First-principles data

Crystal & System & Method & Density of electronic states g(E) within roughly 0.2 eV on either side of the Fermi level [states/eV per atom] \\
\hline
TaS2 (tantalum(IV) sulfide) & nanosheet & LDA & 0.549 \\